{"compound": "ordered In₀.₂₅Al₀.₇₅N", "space_group": "Cm", "system": "under uniaxial strain of -1.5% in the [010] direction", "method": "DFT (PBEsol)", "average electron effective mass [m_0]": 0.24}
{"compound": "Ti₂CO₂", "space_group": "I4̄m2", "system": "8 GPa", "method": "DFT (PBE)", "unit-cell edge length a [Å]": 3.261, "c-axis lattice parameter [Å]": 11.11, "crystal density [g/cm³]": 3.926, "average nearest-neighbor distance [Å]": 1.874, "d_min(O–first shell) [Å]": 1.836, "d_max from O to its first coordination shell [Å]": 1.836}